Crystal & Symmetry & Case & Theory & Remark & Result & measured \\
\hline
Ba$_2$Sc$_2$CuAgSe$_6$ & Pm, monoclinic & - & LAK & doubtful: it includes the strain energy of another functional's geometry & heat of formation -1.61 eV atom⁻¹ & - \\
ordered AgIn$_{0.5}$Ga$_{0.5}$O$_2$ & P$\bar{3}$m1, trigonal & selenium incorporated on the oxygen sublattice (Se$_{O}$) (next to 1 Ag and 3 Ga), 1 in 16 & PBEsol+D3(BJ) & - & calculated widest band gap in the vicinity of the Fermi level 0.358 eV; calculated energy gap between occupied and unoccupied states 0.358 eV & - \\
La$_3$Rh$_2$NiSn$_3$(10$\bar{1}$0) surface & P$\bar{6}$2m, hexagonal & 19.4 Å film & DFT (r2SCAN) & - & electron work function 2.57 eV & - \\
InBi & P4/nmm, tetragonal & - & DFT (r2SCAN) & - & lattice constant a 4.889 Å; c 5.263 Å & a = 5 Å (tetragonal PbO (B10) type, X-ray diffraction) \\
WAs2 & C2/m & (010) surface, 9.9 Å film & DFT (LDA) & - & electron work function 4.83 eV & - \\
SrTa2O6 & C2/m & (010) surface, 7.7 Å film & DFT (PBEsol) & - & E$_{vac}$ − E$_{VBM}$ 6.44 eV & - \\
CsCl-type PdAl & - & gallium incorporated on the palladium sublattice (Ga$_{Pd}$), 1 in 16 & PET-OMAD-S (machine-learned potential) & - & substitution energy 1.96 eV & - \\
RuTlTeO$_6$ & P312, trigonal & neutral interstitial oxygen (O$_{i}$), 27-atom cell, from the pure elements & DFT (r2SCAN) & doubtful: it includes the strain energy of another functional's geometry & energy of formation 1.73 eV & - \\
TaCl$_4$ & C2/m, monoclinic & neutral interstitial tantalum (Ta$_{i}$), 40-atom cell & vdW-DF2 & - & total spin magnetic moment of the cell 1 μ_B; largest atomic spin magnetic moment 0.203 μ_B & - \\
Nb$_4$AlC$_2$P(11$\bar{2}$0) surface & P$\bar{6}$m2, hexagonal & 6.4 Å film & hybrid DFT (HSE06) & doubtful: it includes the strain energy of another functional's geometry & surface energy γ 2.70 J/m² & - \\
Zr$_3$C & R$\bar{3}$m, rhombohedral & - & DFT (r2SCAN) & - & calculated band gap 0.00 eV & - \\
Sr$_4$Ag & I4/m, tetragonal & - & hybrid DFT (HSE06) & - & calculated band gap 0.00 eV & - \\